First-principles data

* CrIrSbO6 (P42nm): r2SCAN+U hole effective mass in the ab plane 2.4 m0, c-axis hole effective mass 21 m0
* C14H20FNOS (P2_1, monoclinic): r2SCAN+rVV10 hole effective mass along [100] 6.7 m0, hole effective mass along b 8.0 m0
* NiSnTeO6 (P-31c): r2SCAN+U hole effective mass in the ab plane 7.1 m0, c-axis hole effective mass 1.6 m0
* CdMgO4Sn (Imma, orthorhombic): DFT-r2SCAN hole effective mass along b 0.84 m0, c-axis hole effective mass 5.2 m0, hole effective mass along [100] 8.5 m0
* C14H15N3O4 (P-1): r2SCAN+rVV10 hole effective mass at 2° from the b axis 0.73 m0, hole effective mass mh* at 10° from [001] 25 m0
* CsS3SnTl (P-1, triclinic): r2SCAN+rVV10 hole effective mass at 14° from the a axis 1.0 m0, hole effective mass at 18° from [10−1] 2.3 m0, hole effective mass at 15° from the normal to the ac plane 2.3 m0
* NaLiHg2Cl6 (R-3): r2SCAN+rVV10 hole effective mass in the ab plane 1.6 m0, c-axis hole effective mass 18 m0
* BC4CsN4 (I4_1/a, tetragonal): DFT-r2SCAN hole effective mass in the ab plane 12 m0, c-axis hole effective mass 21 m0
* KO8OsP2 (R-3, rhombohedral): DFT-r2SCAN hole effective mass in the ab plane 4.2 m0
* Gd3YV4O16 (C222): DFT-r2SCAN hole effective mass along b 4.0 m0, c-axis hole effective mass 4.5 m0, hole effective mass along [100] 7.8 m0
* FeO8V3 (Cm, monoclinic): r2SCAN+U hole effective mass along b 4.4 m0, hole mass 8° off the ab-plane normal 35 m0
* Ca3N6SrU2 (C2/m, monoclinic): DFT-r2SCAN hole effective mass along b 28 m0